## CaLaAuSi3 (Fmmm)
DFT-r2SCAN results
CIELAB lightness L*: 73
CIELAB red-green coordinate a*: -4
b*: 0.00
CIELAB chroma C*: 4

## Sc3Au (No. 71)
DFT-r2SCAN results
CIELAB lightness L*: 76
CIELAB red-green coordinate a*: -3
b*: 7
CIELAB chroma C*: 7

## Ti2MoNi (No. 123)
DFT-r2SCAN results
CIELAB lightness L*: 83
CIELAB red-green coordinate a*: -1
b*: 6
CIELAB chroma C*: 7

## BaB2C2 (No. 127)
DFT-r2SCAN results
CIELAB lightness L*: 56
CIELAB red-green coordinate a*: 3
b*: 6
CIELAB chroma C*: 7

## Ba2IrGa3 (No. 194)
DFT-r2SCAN results
CIELAB lightness L*: 72
CIELAB red-green coordinate a*: 5
b*: 1
CIELAB chroma C*: 5

## BaSrCuGe2Si (No. 69)
DFT-r2SCAN results
CIELAB lightness L*: 72
CIELAB red-green coordinate a*: -3
b*: 4
CIELAB chroma C*: 5

## PdIn4Ga (I41/amd)
DFT-r2SCAN results
CIELAB lightness L*: 90
CIELAB red-green coordinate a*: 0.00
b*: -2
CIELAB chroma C*: 2

## hcp Eu (No. 194)
DFT-r2SCAN results
CIELAB lightness L*: 76
CIELAB red-green coordinate a*: 1
b*: -1
CIELAB chroma C*: 1

## La2IrCuGe4 (No. 38)
DFT-r2SCAN results
CIELAB lightness L*: 75
CIELAB red-green coordinate a*: 1
b*: 3
CIELAB chroma C*: 4

## Zr2Mo (Fd-3m)
DFT-r2SCAN results
CIELAB lightness L*: 84
CIELAB red-green coordinate a*: 1
b*: 2
CIELAB chroma C*: 3

## BaPd2In2Ga (No. 123)
DFT-r2SCAN results
CIELAB lightness L*: 82
CIELAB red-green coordinate a*: -4
b*: 7
CIELAB chroma C*: 8

## MnPtCuZn (No. 216)
DFT-r2SCAN results
CIELAB lightness L*: 78
CIELAB red-green coordinate a*: 6
b*: -2
CIELAB chroma C*: 6

## Ni12Sn3Bi (No. 123)
DFT-r2SCAN results
CIELAB lightness L*: 83
CIELAB red-green coordinate a*: 0.00
b*: 14
CIELAB chroma C*: 14

## La2ScPd4Al3 (No. 115)
DFT-r2SCAN results
CIELAB lightness L*: 79
CIELAB red-green coordinate a*: -1
b*: 11
CIELAB chroma C*: 11

## La2Ag4Ga3Al (No. 115)
DFT-r2SCAN results
CIELAB lightness L*: 80
CIELAB red-green coordinate a*: 0.00
b*: 7
CIELAB chroma C*: 7

## Y4AuPTe2 (No. 10)
r2SCAN+rVV10 results
CIELAB lightness L*: 56
CIELAB red-green coordinate a*: 1
b*: -11
CIELAB chroma C*: 11

## MgHf2Nb3N6 (No. 12)
DFT-r2SCAN results
CIELAB lightness L*: 79
CIELAB red-green coordinate a*: 8
b*: 4
CIELAB chroma C*: 9

## Ca4In3Sn (P4/mmm)
DFT-r2SCAN results
CIELAB lightness L*: 82
CIELAB red-green coordinate a*: 7
b*: 6
CIELAB chroma C*: 10

## Rh3IrZn4 (No. 123)
DFT-r2SCAN results
CIELAB lightness L*: 72
CIELAB red-green coordinate a*: 0.00
b*: -6
CIELAB chroma C*: 6

## Ba2Pd2Ga3 (No. 12)
DFT-r2SCAN results
CIELAB lightness L*: 77
CIELAB red-green coordinate a*: -3
b*: 4
CIELAB chroma C*: 5

## Ag4Se (No. 87)
DFT-r2SCAN results
CIELAB lightness L*: 72
CIELAB red-green coordinate a*: 2
b*: -3
CIELAB chroma C*: 3

## Sc2MgAu2Zn2Al (No. 115)
DFT-r2SCAN results
CIELAB lightness L*: 75
CIELAB red-green coordinate a*: 5
b*: 5
CIELAB chroma C*: 7

## MgCoRu2C (No. 123)
DFT-r2SCAN results
CIELAB lightness L*: 78
CIELAB red-green coordinate a*: -1
b*: 0.00
CIELAB chroma C*: 1

## CaSi2 (No. 186)
DFT-r2SCAN results
CIELAB lightness L*: 71
CIELAB red-green coordinate a*: 1
b*: -7
CIELAB chroma C*: 7